Computed values

## CaWO4 [I41/a]
r2SCAN meta-GGA results
net magnetization: 0.0 μB/atom

## Ca1 Nb3 O3 [Pm-3m]
r2SCAN meta-GGA results
net magnetization: 0.0 μB/atom

## Nb1 Te4 Ti4 [I4/m]
r2SCAN meta-GGA results
net magnetization: 0.0 μB/atom

## Pd1 Tl1 [Pm-3m]
r²SCAN+rVV10 results
net magnetization: 0.0 μB/atom

## Ca1 Na1 O9 Sb3 [P-1]
r2SCAN meta-GGA results
net magnetization: 0.0 μB/atom

## La1 Os1 Tc3 Th1 [C2/m]
GGA-PBE results
net magnetization: 0.0 μB/atom

## Li3MgH5 [P4/mbm]
r2SCAN meta-GGA results
net magnetization: 0.0 μB/atom

## Ba2 H5 Na1 [Cccm]
r2SCAN meta-GGA results
net magnetization: 0.0 μB/atom